DFT results

- ordered SrPtSi₀.₅Ge₂.₅ (Amm2): rMS-RPBEl density of states within about 0.2 eV of the Fermi energy 0.316 states/eV per atom
- Fe5Si (P-62m), +1% biaxial strain in the (0001) plane, other dimensions held: BLYP net spin moment 1.96 μ_B/atom
- MgSn3N4 (I4/mmm): WC volume per atom 13.1 A^3/atom
- GaScBr₆ (Fm3̄m): PBEsol+SOC calculated minimum direct band gap 0.359 eV
- MgF₂ (Cmce): PBEsol (remark: doubtful) harmonic average of the effective mass of holes over crystal directions 3.359 mₑ
- SbOCl (P4/nmm), constrained to the SbOBr lattice: HSE06+BSE median of the energy distribution of optical transitions 5.444 eV
- Sn₃Si₄C₅ (P3m1): PBEsol volume per atom 14.9 A^3/atom
- Co2PdCu2 (C2/m): PET-OMat-S (machine-learned potential) formation enthalpy 0.07 eV atom⁻¹